Simulation summary

Calculations on the band of the scissor of GeH2 bonded to Ge and Si (mixed with the scissor of GeH2 bonded to Ge; one mode per cell) at the reacting site after the step Ge2H6(g) → Ge2H5* + H* (at neighbouring atoms of two dimers in one row (bare Si and bare Si)) on (2×1) reconstruction of clean Si(001) (supercell cross-section 2.4 nm²) with DFT-PBEsol (remark: not checked against measurements; the product may have lower forms; rough, from few k-points) yield an infrared band strength per cell, summed over the two in-plane axes of 9.5 km/mol. Calculations on the band of the symmetric N-H stretch of weakly hydrogen-bonded NH2 bonded to Si (one mode per cell) at the reacting site after the step N-H* + SiMe3Cl → N-SiMe2Cl* + CH4 on β-Si$_{3}$N$_{4}$(0001) with surface densities of 6.0 nm⁻² for NH$_{2}$ and 6.0 nm⁻² for NH (supercell cross-section 1.5 nm²) with r2SCAN+rVV10 (remark: not checked against measurements; the product may have lower forms) yield an I$_{IR}$ per cell (E ⊥ surface) of 5.6 km/mol. Calculations on the band of the O-H stretch of hydrogen-bonded OH bonded to Si (the lower in wavenumber of 2 such; one mode per cell) at the reacting site after the step O-SiH3* + H2O → O-SiH2(OH)* + H2 (earlier: SiH3(NiPr2) binds at O-H and loses NiPr2 as HNiPr2) on α-cristobalite SiO2(101) with 4.9 single silanols per nm² (1.6 nm² cell) with DFT-PBEsol (remark: not checked against measurements; the product may have lower forms; rough, from few k-points) yield an infrared band strength per cell, summed over the two in-plane axes of 1500 km/mol. With DFT-PBEsol, we obtain for the band of the Si-H stretch of SiH3 bonded to Si (2 modes per cell) at the reacting site after the step Si2H6(g) → Si2H5* + H* (at two bonded surface atoms (bare Ge and bare Ge)) on Ge(110) slab with H atoms on the remaining surface sites (supercell cross-section 1.4 nm²) (remark: not checked against measurements; the product may have lower forms) an I$_{IR}$ per cell (E ⊥ surface) of 57 km/mol.